Computed values

r2SCAN+rVV10 run on tetragonal (P42/nmc) Hf0.5Zr0.5O2 co-doped with Al on 6.25% and Ce on 3.12% of the cation sites, with compensating vacancies on 1.56% of the O sites, stress-free, one quasi-random Zr15Hf14Al2CeO63 cell (remark: the tetragonal cell is distorted, and is tetragonal only on average) finished: effective coordination number of Al = 4.0, mean bond length of Al = 1.795 Å, effective coordination number of Hf = 6.5, mean bond length of Hf = 2.127 Å, effective coordination number of Zr = 6.5, mean bond length of Zr = 2.143 Å
r2SCAN run on monoclinic Ga2O3, Mg(Ga) center, on the Ga site with 6 O neighbours at a mean 2.00 Å, net spin 1 μB at charge 0 and 0 μB at charge -1 (remark: this level is far from its measurements; such energies were too low in their lab check) finished: vertical emission energy if radiative (electron capture at charge 0) = 2.34 eV
r2SCAN + Boltzmann transport with a constant relaxation time run on LaNi2Sn2 [P4/nmm], r2SCAN structure (remark: this method missed its lab check on Hall coefficients for a constant mean free path) finished: ordinary weak-field Hall coefficient at 295 K (negative if electron-like) (field along a) = 2.88 ×10⁻¹⁰ m³/C, ordinary weak-field Hall coefficient at 295 K (negative if electron-like) (field along c) = -1.17 ×10⁻¹⁰ m³/C, ordinary weak-field Hall coefficient at 295 K (negative if electron-like) (averaged over directions) = 1.53 ×10⁻¹⁰ m³/C
a collision-limit estimate on PBE0-D3(BJ) run on gas-phase reaction [Ge(OtBu)2]2 → 2 Ge(OtBu)2 (remark: not checked against measurements; at the collision or kT/h limit) finished: log10 of an upper bound on the high-pressure rate constant in s⁻¹ (400 °C) = 13.1
one-shot HSE06 on r2SCAN+rVV10 orbitals and geometries run on a free-standing (001) film of 6 cation layers cut from monoclinic (P21/c) HfO2, 2×1 cell, bare, doped with 1 Al for Hf and 1 interstitial H per 53 Å² cell, dopants in the second cation layer (remark: not checked against measurements; the k-mesh can miss a band edge) finished: ionisation energy (face near the dopants) = 7.91 eV, ionisation energy (far face) = 8.17 eV, electron affinity (face near the dopants) = 2.52 eV, electron affinity (far face) = 2.78 eV, calculated band gap (counting any surface states) = 5.4 eV
CCSD(T)//ωB97X-D3(BJ) run on gas-phase silylation reaction TiI4 + Si2Cl6 → Ti(SiCl3)I3 + SiCl3I (remark: not checked against measurements) finished: reaction enthalpy at 298 K = 81.1 kJ/mol
ωB97X-D3(BJ) run on gaseous HfCl3(acac)⁺, doublet, cation of: (acetylacetonato)trichlorohafnium finished: zero-point energy = 3.128 eV
optB88-vdW//rev-vdW-DF2 run on SiH3 adsorbed on Ni-terminated δ-Ni2Si(100) (axes b < a < c) precovered with 1.9 (EtCp) per nm², 1.57 nm² cell (remark: the same calculation in rev-vdW-DF2 missed its lab check on clean surfaces; the clean surface's cell may differ in width) finished: change in adsorption energy from the clean surface (positive if weaker) = 0.67 eV
PBEsol run on polar orthorhombic (Pca21) ZrO2 with La on 6.25% of the cation sites, Ge on 3.12% of the cation sites and compensating vacancies on 1.56% of the O sites, stress-free, one quasi-random Zr29La2GeO63 cell, uniform polarization reversal with oxygen crossing the cation planes, through Pbcm (remark: not checked against measurements) finished: switching barrier = 126.5 meV per formula unit, energy of the reversed state relative to the start, with the dopants left in place = 11.4 meV per formula unit, spontaneous polarization (half the charge switched along c) = 72.2 μC/cm²
a collision-limit estimate on r2SCAN-D4//PBE0-D3(BJ) run on gas-phase reaction MnBr(CO)5 → Mn(CO)5 + Br (remark: not checked against measurements) finished: log10 of an upper bound on the high-pressure rate constant in s⁻¹ (200 °C) = -11.1, log10 of an upper bound on the high-pressure rate constant in s⁻¹ (300 °C) = -6.2, log10 of an upper bound on the high-pressure rate constant in s⁻¹ (400 °C) = -2.7
transition-state theory on rev-vdW-DF2//r2SCAN+rVV10 run on (0001)-oriented α-Al2O3 with a hydroxylated surface, 15.3 bridge-bonded OH per nm², reaction O-H* + B2H6 → O-B2H5* + H2 (first ligand exchange), 1.37 nm² cell (remark: r2SCAN+rVV10 missed its lab check on barriers; a lower path may exist; other bonds change too) finished: log10 of the rate of crossing the barrier in s⁻¹ (from the gas at 1 Torr, per free site, 100 °C) = -14.6, log10 of the rate of crossing the barrier in s⁻¹ (from the gas at 1 Torr, per free site, 200 °C) = -11.1, log10 of the rate of crossing the barrier in s⁻¹ (from the gas at 1 Torr, per free site, 300 °C) = -8.8, log10 of the rate of crossing the barrier in s⁻¹ (from the gas at 1 Torr, per free site, 400 °C) = -7.2
harmonic transition-state theory on r2SCAN+rVV10//rev-vdW-DF2 run on reaction of adsorbed RuH with adsorbed H to give adsorbed Ru and adsorbed H2 on the (0001) surface of ruthenium (remark: the same calculation in rev-vdW-DF2 missed its lab check on barriers) finished: log10 of the forward rate constant in s⁻¹ (200 °C, per site at unit coverages) = 7.4, log10 of the forward rate constant in s⁻¹ (300 °C, per site at unit coverages) = 8.7, log10 of the forward rate constant in s⁻¹ (400 °C, per site at unit coverages) = 9.5, log10 of the backward rate constant in s⁻¹ (300 °C, per site at unit coverages) = 12.7
r2SCAN run on amorphous In-Ga oxide (In:Ga = 1:1), Ga atom (bonded to 4 O; 2.55 Å from the defect) at interstitial H (charge -1; as H on metal; nearest metals Ga at 1.6 Å, Ga at 2.5 Å, Ga at 2.5 Å, In at 2.9 Å and Ga at 3.2 Å) (remark: not checked against measurements; a learned potential made the glass; usually not the lowest form at this charge; without the cell's charged background, about 0.2 eV higher per unit of positive charge; with the core hole its sign may differ) finished: initial-state Ga 1s binding-energy shift (relative to its element's mean in the defect-free film) = -0.12 eV, initial-state Ga 1s binding-energy shift (relative to the same atom without the defect) = -0.08 eV
r2SCAN + one-dimensional multiphonon theory with HSE06 coupling run on wurtzite GaN, v(Ga)-v(N) complex, net spin 1 μB at charge -1 and 0 μB at charge -2 (remark: such values missed their lab check badly, and real capture can be far faster) finished: direct multiphonon capture cross-section at 300 K (electron capture at charge -1) = 3.2e-19 cm²
HSE06 run on β-MoSi2, Co(i) center (remark: a lower state may be missing; this method missed its lab check) finished: highest stable charge = 0.00 e, lowest stable charge = -1 e
r2SCAN run on a-InGaZnO4 (low density, 4.75 g/cc), In atom (neighbours O at 2.05, 2.09, 2.09 and 2.15 Å; H at 1.85 Å; nearest metal Ga at 2.91 Å; 1.85 Å from the defect) at interstitial H (charge 0; as H on metal; nearest metals In at 1.8 Å, Ga at 3.0 Å, Ga at 3.6 Å, Zn at 3.6 Å and Zn at 4.3 Å) (remark: a learned potential made the glass; the structure isn't a minimum in HSE06; this form is never the stable one in HSE06) finished: net s spin on the atom (in its PAW sphere) = -0.030 electrons, net p spin on the atom (in its PAW sphere) = -0.008 electrons, net d spin on the atom (in its PAW sphere) = 0.049 electrons